the gas-phase ligand exchange Sn(N(CH3)2)4 + BH3 → SnH(N(CH3)2)3 + BH2N(CH3)2; ωB97X-D3(BJ); length of the newly formed Sn–H bond in the first product 1.71 angstrom; Mayer bond order (MBO) of the newly formed Sn–H bond in the first product 0.94; Sn Hirshfeld charge (first product) 0.60 e; B–N internuclear separation for the new bond in the second-listed product 1.39 angstrom; B–N Mayer bond order in the second product (new bond) 1.45; Hirshfeld (stockholder) charge on the second product's B atom 0.10 e
TS of the ligand exchange SiHCl3(g) + SnCl4(g) → SiCl4(g) + SnHCl3(g), singlet-state reaction; ωB97X-D3(BJ); forming Sn–H bond length 1.95 angstrom; Mayer bond order of the incipient Sn···H bond 0.37
the gas-phase ligand exchange SnHCl + SiH4 → SnH2 + SiH3Cl; ωB97X-D3(BJ); length of the newly formed Sn–H bond in the first product 1.76 angstrom; Mayer bond order (MBO) of the newly formed Sn–H bond in the first product 0.97; Sn Hirshfeld charge (first product) 0.28 e; Si–Cl internuclear separation for the new bond in the second-listed product 2.05 angstrom; Si–Cl Mayer bond order in the second product (new bond) 1.13; Hirshfeld (stockholder) charge on the second product's Si atom 0.34 e